Calculations on a capacitor at V = 0 (film: wurtzite Al<sub>0.67</sub>Sc<sub>0.33</sub>N (0001), both electrodes: TiN (111) with Ti termination) (8 cation planes thick, ordered alloy with zigzag chains of the rarer cation, at +2% biaxial strain, rock-salt TiN strained to fit the film, abrupt single-domain model, planes counted from the interface that the polarization points away from) with r²SCAN+rVV10 (remark: not checked against measurements) yield a mean cation Bader charge in cation plane 7 of 2.23 e and a mean cation Bader charge in cation plane 8 of 1.74 e. Calculations on the gas-phase dissociative ionization e⁻ + CF3OH → CF3O⁺ (much stretched) + H + 2 e⁻ (parent molecule: trifluoromethanol) with PBE0-D3(BJ)//ωB97X-D3(BJ) (remark: DFT may falsely share the charge between the ion's pieces) yield a thermochemical threshold energy at 0 K of 17.61 eV. Calculations on an O atom (bonded to 3 In and 1 Ga at 2.13 to 2.23 Å) in In-Ga-O in the amorphous phase (In:Ga at. ratio 2:1) (quenched structure 2, no defects) with r2SCAN (remark: such values missed their lab check; a learned potential made the glass) yield a quadrupole coupling C_Q of ¹⁷O of 2.70 MHz and a field-gradient asymmetry η of 0.08. With scalar-relativistic CCSD(T), we obtain for the isolated neutral Ti–Bi diatomic system (most stable electronic state found, E = 0 for the dissociated atoms) (remark: not checked against measurements) an interaction energy (1 Å apart) of 201.4 eV. With r²SCAN+rVV10, we obtain for the reaction Si-O + H2 → Si-H + H-O of one molecule with one Si-O bond in HfSiO<sub>4</sub> in non-crystalline form (at one Si–O–Si linkage of 130°, 1.6 Å breaking bond selected for a low-energy final state, target Si bonded to 4 O, leaving O to 2 Si) (remark: barely checked against measurements; a learned potential made the glass; probably about 0.2 eV too low, to judge by coupled cluster on molecules; the search is unsure in glasses with a metal; the attacked bond doesn't fully break) a transition-state energy (relative to the free gas and the empty glass) of 1.62 eV and an activation barrier (from the molecule's lowest state beside the bond) of 1.68 eV. With scalar-relativistic r²SCAN, we obtain for the isolated neutral Na–Ar diatomic system (most stable electronic state found, E = 0 for the dissociated atoms) (remark: not checked against measurements) an interaction energy (0.9 Å apart) of 80.30 eV, an interaction energy (1 Å apart) of 57.37 eV, an interaction energy (1.1 Å apart) of 41.90 eV, an interaction energy (1.2 Å apart) of 30.38 eV, an interaction energy (1.3 Å apart) of 21.58 eV and an interaction energy (1.4 Å apart) of 15.05 eV. Calculations on butanethiol adsorbed on Si(100) (2×1) reconstructed surface with every dimer atom capped by one Cl (1.18 nm² periodic slab model) with optB88-vdW//r²SCAN+rVV10 (remark: not checked against measurements) yield a molecular adsorption energy (negative if bound) of -0.47 eV. With r2SCAN, we obtain for N on O's site next to interstitial H in monoclinic HfO2 (P21/c) (on the O site with 3 Hf neighbours at a mean 2.08 Å, net spin 1 μB at charge +1 and 0 μB at charge 0) (remark: one charge is never the lowest (negative U); such energies were too low in their lab check) a vertical emission energy if radiative (electron capture at charge +1) of 2.81 eV. With r²SCAN+rVV10//rev-vdW-DF2, we obtain for CH<sub>2</sub>CH(a) → C<sub>2</sub>H<sub>2</sub>(a) + H(a) on the Si-terminated (110) face of Mo<sub>5</sub>Si<sub>3</sub> (remark: the same calculation in rev-vdW-DF2 missed its lab check; the barrier may be too low, as DFT didn't follow the whole path) an activation barrier from the adsorbed reactant of 0.70 eV. With DD-RSH-CAM, we obtain for the Be<sub>Ga</sub> defect in Al<sub>7</sub>GaN<sub>8</sub> (Cm) (alloy with an ordered atomic arrangement) (remark: a further charge may be stable; this method missed its lab check) a highest stable charge of 0.00 e and a lowest stable charge of -1 e. Calculations on the band of the Si-O stretch of OH bonded to Si (mixed with the bend of OH bonded to Si; motion of the slab's own bonds; 4 modes per cell) at the reacting site before the step O-H* + Ru(EtCp)(dmpd) → O-Ru(EtCp)* + Hdmpd (dmpd = 2,4-dimethylpentadienyl) on (101)-oriented alpha-cristobalite SiO<sub>2</sub> with 4.9 Q3 Si-OH surface sites per nm² (slab model with a cell area of 1.6 nm²) with r²SCAN+rVV10 (remark: such values missed their lab check in r2SCAN+rVV10) yield a harmonic wavenumber (intensity-weighted mean) of 915 cm-1 and a harmonic wavenumber with D in place of H of 868 cm-1. With B3LYP-D4/C-PCM, we obtain for the first intermediate in the aqueous cleavage of the Sb-O bond of Sb(OH)2-OSb(OH)2 (a cluster model of the native oxide of a III-V compound of Sb) by water (3 further explicit waters, in pure water, associative path; at this point: adduct) a Sb-O distance (bond to the leaving group) of 2.011 Å. Calculations on the etch step *ReF5 + *F → ReF6(g) (the Re is an adatom, and takes F from the terrace) on Re(0001) with 1.0 F per nm² on its terrace (1.05 nm² cell) with transition-state theory on rev-vdW-DF2//r²SCAN+rVV10 (remark: not checked against measurements; a higher saddle may lie on the way; the products lie above the transition state) yield a log10 of the rate constant of crossing the barrier in s⁻¹ (25 °C) of -4.8, a log10 of the rate constant of crossing the barrier in s⁻¹ (250 °C) of 2.4 and a log10 of the rate constant of crossing the barrier in s⁻¹ (600 °C) of 6.3. Calculations on the reaction CH3N(CH2)CH2CH(CH3)O* + O* → CH3N(CH)CH2CH(CH3)O* + OH* on Ni(111) with rev-vdW-DF2 (remark: not checked against measurements) yield a reaction energy (each species adsorbed separately) of 0.12 eV. With HSE06, we obtain for the V_O-2H complex in a-InGaZnO with In:Ga:Zn = 2:1:2 (averaged across sites) (remark: a learned potential made the glass; not checked against measurements; the RPA puts such levels lower in energy) a transition level below conduction band (+2/0) of -0.76 eV and a transition level below conduction band (+2/0, after any downhill hop at each charge) of -0.62 eV. With RPBE + transition-state theory with r²SCAN vibrations, we obtain for the Hf adatom on the Al-terminated (001) surface of tetragonal Al<sub>3</sub>Hf (Strukturbericht D0_22) (most stable rearrangement of the surface atoms found with 1×1 periodicity) (remark: the same calculation in r2SCAN missed its lab check on pure metals' adatoms; its lowest form is Hf on Al's site plus Al adatom) a log10 of the defect's own diffusion coefficient in cm²/s at 300 °C of -22.3, a log10 of the surface mass-transport diffusivity δD in cm³/s at 100 °C (stoichiometric crystal) of -49.9, a log10 of the surface mass-transport diffusivity δD in cm³/s at 300 °C (stoichiometric crystal) of -36.2 and a log10 of the surface mass-transport diffusivity δD in cm³/s at 400 °C (stoichiometric crystal) of -32.4. With HSE06, we obtain for the Ir<sub>i</sub> defect in β-N<sub>4</sub>Si<sub>3</sub> (overall spin moment 2 μB when the defect charge is +1, 1 μB when it is 0) (remark: such values missed their lab check) an emission width at 0 K (electron capture at charge +1) of 0.40 eV and an emission width at 0 K (hole capture at charge 0) of 0.48 eV. Calculations on the aqueous cleavage of the Si-Si bond of SiH2(SiH3)-SiH3 (a cluster model of silicon) by water (helped by F⁻) (3 further explicit waters, etchant at 1 mol/L, direct path with no adduct) with ωB97M-V/SMD//B3LYP-D4 (remark: this method missed its lab check; no saddle was found, so a constrained structure stands in for it) yield a Gibbs energy of the first transition state relative to the separated reactants (Si-O forms, Si-Si breaks and H transfer, 25 °C) of 109.6 kJ/mol. With r2SCAN, we obtain for interstitial Sn (Sn<sub>i</sub>) diffusion in OZn (path: the lowest for long-range travel within one plane, charge +2) (remark: a rival form or path lies close; not checked against measurements) a lowest principal value of the saddle's elastic dipole less the ground state's orientation average (positive if it expands the crystal) of -5.6 eV, a middle principal value of the saddle's elastic dipole less the ground state's orientation average (positive if it expands the crystal) of -3.7 eV and a highest principal value of the saddle's elastic dipole less the ground state's orientation average (positive if it expands the crystal) of 0.6 eV. Calculations on SiH<sub>2</sub>I_ads → SiHI_ads + H_ads on silicon-terminated TiSi<sub>2</sub>(111) with the C54 structure with RPBE//rev-vdW-DF2 (remark: not checked against measurements) yield a reaction energy (each species adsorbed separately) of -0.15 eV. Calculations on an O atom (bonded to 2 In, 1 Ga and 1 Zn at 1.86 to 2.50 Å) in amorphous InGaZnO_x (In/Ga/Zn molar ratio 2/2/1) (quenched structure 8, no defects) with r2SCAN (remark: such values missed their lab check; a learned potential made the glass) yield a quadrupole coupling C_Q of ¹⁷O of 5.83 MHz and a field-gradient asymmetry η of 0.51. With HSE06 on r²SCAN geometries, we obtain for a Ga atom (neighbours O at 1.78, 1.83, 1.84 and 1.87 Å; nearest metal Ga at 3.00 Å; 4.94 Å from the defect) at an O vacancy holding one H (charge 0; as H on metal; the missing O was bonded to 2 Ga and 2 Zn; nearest metals Zn at 1.9 Å, Ga at 2.1 Å, Ga at 2.1 Å, Zn at 2.3 Å and Zn at 3.2 Å) in Ga-Zn-O in the amorphous phase (Ga:Zn at. ratio 1:1) (remark: a learned potential made the glass; this form is never the stable one in HSE06) a net s spin on the atom (in its PAW sphere) of -0.002 electrons, a net p spin on the atom (in its PAW sphere) of -0.003 electrons and a net d spin on the atom (in its PAW sphere) of 0.000 electrons. Calculations on the gas-phase ion-pair formation e⁻ + Si(OMe)3(OAc) → Si(OMe)2(OAc)⁺ + OCH3⁻ + e⁻ with B2GP-PLYP-D3(BJ)//ωB97X-D3(BJ) (remark: not checked against measurements) yield a thermochemical threshold energy at 0 K of 9.03 eV. With r²SCAN with semicore states, we obtain for an O atom (bonded to 2 Ga and 1 Zn at 1.85 to 2.01 Å) in amorphous In-Ga-Zn oxide (In:Ga:Zn = 1:1:4) (defect-free, quenched sample 1) (remark: such values missed their lab check; a learned potential made the glass) a quadrupole coupling C_Q of ¹⁷O of 4.26 MHz. With HSE06, we obtain for α-Bi<sub>2</sub>Pd (r²SCAN geometry, b < c < a setting) a product ρλ of resistivity and mean free path (constant mean free path, from the conductivity's mean over directions) of 17.4 ×10⁻¹⁶ Ω m². With HSE06//r²SCAN+rVV10, we obtain for the removal of one surface atom as AlCl3(g) on AlN(10-10), with one OH on each top Al and one H on each top N, after adsorbing 6.5 HCl per nm² (0.93 nm² cell) (remark: not checked against measurements; a rebuilt layer, which a real surface needn't reach; an upper bound; the starting surface has a lower form) a removal energy (at the easiest site found, with any ligands taken from the surface) of 4.72 eV. Calculations on a surface Ti atom (bonded to 5 N, and to N of the adsorbate; level with the adsorbate-free surface's top heavy atom; one of 2 alike) beside intact adsorbed Zr(NMe2)4 on bare TiN(100) (coverage 0.86 per nm²) with r²SCAN ΔSCF on r²SCAN+rVV10 geometries (remark: its lab check passed, but had no case like this) yield a core-level Ti 2p3/2 binding-energy shift (relative to the substrate's own line) of 0.18 eV, an initial-state part of the Ti 2p3/2 shift (relative to the substrate's own line) of 0.27 eV and a final-state (screening) part of the Ti 2p3/2 shift (relative to the substrate's own line) of -0.09 eV. With harmonic transition-state theory on optB88-vdW//rev-vdW-DF2, we obtain for W(CH<sub>3</sub>)* dissociation to W(CH<sub>2</sub>)* + H* at the (110) surface of tungsten (remark: the same calculation in rev-vdW-DF2 missed its lab check on barriers) a log10 of the forward rate constant in s⁻¹ (200 °C) of 7.5, a log10 of the forward rate constant in s⁻¹ (300 °C) of 8.2, a log10 of the forward rate constant in s⁻¹ (400 °C) of 8.6 and a log10 of the backward rate constant in s⁻¹ (300 °C, per site at unit coverages) of 6.5. Calculations on Al on W's site in free-standing monolayer 2H-WSe2 with rev-vdW-DF2 (remark: such values missed their lab check) yield a transition level above valence band (+1/0) of -0.10 eV, a transition level below conduction band (+1/0) of 1.70 eV, a transition level relative to the vacuum level (+1/0) of -5.41 eV, a transition level above valence band (0/-1) of 0.85 eV, a transition level below conduction band (0/-1) of 0.75 eV and a transition level relative to the vacuum level (0/-1) of -4.47 eV. Calculations on a 3-layer stack of MoSi2N4 in AbBcBbA BcCaCcB CbBaBbC stacking (atomic planes listed from the bottom, A/B/C for anions and a/b/c for cations) with rev-vdW-DF2 (remark: not checked against measurements) yield a calculated band gap of 1.60 eV. Calculations on an O atom (bonded to 3 In and 1 Ga; 2.61 Å from the defect) at an O vacancy holding two H (charge +2; as one H on metal and a hydroxyl; the missing O was bonded to 3 In and 1 Zn; nearest metals Zn at 1.9 Å, In at 2.1 Å, In at 2.2 Å, In at 2.4 Å and In at 3.6 Å) in amorphous InGaZnO_x (In/Ga/Zn molar ratio 4/1/1) with r2SCAN (remark: not checked against measurements; a learned potential made the glass; without the cell's charged background, about 0.2 eV higher per unit of positive charge; with the core hole its sign may differ) yield an initial-state O 1s binding-energy shift (relative to its element's mean in the defect-free film) of 0.00 eV and an initial-state O 1s binding-energy shift (relative to the same atom without the defect) of -0.06 eV. Calculations on the polar Pca2₁ phase of HfO<sub>2</sub> with 6.25 cat.% Ca and 6.25 cat.% Mo (no applied stress, random alloy modelled by one Hf<sub>28</sub>Ca<sub>2</sub>Mo<sub>2</sub>O<sub>64</sub> SQS, single-domain, axis convention: 1 the longest axis, 3 parallel to P on the fluorite-referenced branch) with HSE06 (remark: not checked against measurements) yield an elastic constant C11 of 269 GPa, an elastic constant C22 of 370 GPa, an elastic constant C33 of 376 GPa, an elastic constant C23 of 113 GPa, an elastic constant C13 of 70 GPa and an elastic constant C12 of 94 GPa.